## ordered Cd0.5Hg0.5S (P-4m2)
Stillinger-Weber (force field) results
lowest optical phonon at the zone centre (negative if imaginary): 102.5 cm⁻¹

## wurtzite CdTe (P63mc)
PET-MAD-S 1.6 (machine-learned potential) results
lowest optical phonon at the zone centre (negative if imaginary): 30.29 cm⁻¹

## ZrTiS2Se2 (P3m1), (0001) plane strained biaxially by -1.5%
MACE-MPA-0+D3(BJ) (machine-learned potential) results
lowest optical phonon at the zone centre (negative if imaginary): 31.45 cm⁻¹

## CuAlTi2O6 (R3), (0001) plane strained biaxially by +2.4%
DFT-r2SCAN results
lowest optical phonon at the zone centre (negative if imaginary): 77.72 cm⁻¹